Simulation summary

Task: estimate the r2SCAN meta-GGA result for LaCuAl2Ga in I4mm (-3% biaxial strain in the (001) plane).
Answer: lowest zone-center optical phonon frequency (negative if imaginary) 111.7 1/cm

Q: What does r2SCAN meta-GGA give for cesium ozonide (CsO3) in P2_1 (remark: doubtful: differences from other cells or methods may come from unequal k-meshes, smearings or other settings)?
A: The lowest zone-center optical phonon frequency (negative if imaginary) is 30.43 1/cm.

Q: What does DFT (PBEsol) give for RbBa2TaO5 in Immm (-1.6% biaxial strain in the (010) plane) (remark: without LO-TO splitting)?
A: The highest-frequency Γ mode without LO–TO splitting is 681 1/cm.

Q: What does DFT (PBEsol) give for Sr2Au in P-3m1?
A: The V/N is 40.5 Å³/atom.

Task: estimate the LAK result for rock-salt hafnium nitride in Fm-3m.
Answer: density of states within about 0.2 eV of the Fermi energy 0.300 states/eV per atom and ⟨vF⟩ 10.96 10⁵ m/s

Task: estimate the BLYP result for SrCaBr2 in R-3m (-3% uniaxial strain along [1-100]) (remark: without LO-TO splitting).
Answer: highest-frequency Γ mode without LO–TO splitting 173 1/cm

Q: What does LDA (VWN) give for ordered Sr0.5Ca0.5La2InN in I4/mmm?
A: The density of states within about 0.4 eV of the Fermi energy is 0.606 states/eV per atom.

Q: What does MACE-MPA-0 (machine-learned potential) give for Ni5AuSn2 in Amm2?
A: The Hill shear modulus is 47.00 GPa, the isotropic Young's modulus in the Voigt–Reuss–Hill (VRH) scheme is 127.5 GPa, the Voigt-Reuss-Hill Poisson ratio ν_VRH is 0.356, the longitudinal acoustic velocity (polycrystalline average) is 4.408 km s⁻¹, the vt (polycrystal) is 2.083 km s⁻¹ and the Debye temperature from elastic wave velocities is 289.9 K.

Q: What does r2SCAN meta-GGA give for Tl3VSe4 in I-43m?
A: The lowest zone-center optical phonon frequency (negative if imaginary) is 31.16 1/cm, the mean high-frequency relative permittivity is 8.125, the mean long-wavelength refractive index is 2.850 and the optical birefringence (extraordinary minus ordinary) is 0.000.

Task: estimate the r2SCANh result for GaAl2B2N5 in R3m (biaxially strained by -2.25% in the (0001) plane, cell otherwise fixed).
Answer: computed minimum vertical band gap 4.939 eV

Q: What does HSE06 hybrid DFT give for Zr6AlO in R-3?
A: The formation energy per atom is -0.80 eV atom⁻¹.

Task: estimate the WC result for B1 magnesium selenide (-2% isotropic strain within the (001) plane).
Answer: elastic strain energy 7.955 meV/atom and mean biaxial stress (tension positive) -3.243 GPa